1. copper iron oxide Cu<sub>3</sub>FeO<sub>3</sub> in Pca2<sub>1</sub>: r2SCAN+U enthalpy of formation -0.90 eV per atom
2. gallium zirconium oxide Ga<sub>2</sub>ZrO<sub>5</sub> in Pbam: r2SCAN meta-GGA enthalpy of formation -2.59 eV per atom
3. thallium tin sulfide Tl<sub>4</sub>SnS<sub>3</sub> in P2<sub>1</sub>/c: r2SCAN+rVV10 enthalpy of formation -0.43 eV per atom
4. Si<sub>3</sub>BP<sub>5</sub> in Cm: r2SCAN+rVV10 enthalpy of formation -0.18 eV per atom
5. tantalum niobium selenide TaNb<sub>2</sub>Se<sub>5</sub> in Cmcm: r2SCAN+rVV10 enthalpy of formation -0.95 eV per atom
6. Be<sub>13</sub>C<sub>5</sub>N<sub>2</sub> in I-4m2: r2SCAN meta-GGA enthalpy of formation -0.47 eV per atom
7. GaGeBi<sub>2</sub> in P3m1: r2SCAN+rVV10 enthalpy of formation 0.06 eV per atom
8. Li<sub>3</sub>Sr<sub>2</sub>CaBi<sub>3</sub> intermetallic in P6<sub>3</sub>/mcm: r2SCAN+rVV10 enthalpy of formation -0.97 eV per atom
9. Hf2Te5 in P21/m: r2SCAN+rVV10 enthalpy of formation -0.83 eV per atom
10. Mg<sub>2</sub>ZrCr intermetallic in C2/m: r2SCAN meta-GGA enthalpy of formation 0.19 eV per atom
11. Ta<sub>5</sub>Re<sub>2</sub>Os<sub>8</sub>Al<sub>5</sub> intermetallic in I4/m: r2SCAN meta-GGA enthalpy of formation -0.58 eV per atom
12. lutetium nickel oxide LuNiO<sub>2</sub> in P6<sub>3</sub>/mcm: r2SCAN+U enthalpy of formation -2.46 eV per atom